Calculated properties

Crystal, System, Theory, Remark, Result
gaseous BMe2Ph, name: dimethyl(phenyl)borane, ωB97M-V//ωB97X-D3(BJ), more diffuse functions might bind the anion more, C 2p contribution to the orbital occupied by the extra electron at the optimized anion geometry 62 %; B 2p contribution to the orbital occupied by the extra electron at the optimized anion geometry 26 %; H 1s contribution to the orbital occupied by the extra electron at the optimized anion geometry 6 %; fraction of the relaxed anion's excess-electron orbital outside the occupied free-atom shells 6 %; rms radius of the anion orbital holding the extra electron after geometry relaxation 2.4 Å
gaseous Si(OMe)3(acac), name: (acetylacetonato)trimethoxysilane, ωB97M-V//ωB97X-D3(BJ), -, C 2p contribution to the orbital occupied by the extra electron at the optimized anion geometry 66 %; O 2p contribution to the orbital occupied by the extra electron at the optimized anion geometry 21 %; H 1s contribution to the orbital occupied by the extra electron at the optimized anion geometry 9 %; fraction of the relaxed anion's excess-electron orbital outside the occupied free-atom shells 4 %; rms radius of the anion orbital holding the extra electron after geometry relaxation 2.0 Å
gaseous Fe(CO)3(py), name: tricarbonyl(pyridine)iron, ωB97M-V//ωB97X-D3(BJ), spin-contaminated, C 2p contribution to the orbital occupied by the extra electron at the optimized anion geometry 68 %; N 2p contribution to the orbital occupied by the extra electron at the optimized anion geometry 19 %; Fe 3d contribution to the orbital occupied by the extra electron at the optimized anion geometry 8 %; fraction of the relaxed anion's excess-electron orbital outside the occupied free-atom shells 4 %; rms radius of the anion orbital holding the extra electron after geometry relaxation 2.2 Å
gaseous Cu(nacnac)(CNMe), "name: (N,N'-dimethyl-2,4-pentanediiminato)(methyl isocyanide)copper", ωB97M-V//ωB97X-D3(BJ), the ion is at best metastable, C 2p contribution to the orbital occupied by the extra electron at the optimized anion geometry 64 %; N 2p contribution to the orbital occupied by the extra electron at the optimized anion geometry 11 %; Cu 3d contribution to the orbital occupied by the extra electron at the optimized anion geometry 6 %; fraction of the relaxed anion's excess-electron orbital outside the occupied free-atom shells 10 %; rms radius of the anion orbital holding the extra electron after geometry relaxation 2.2 Å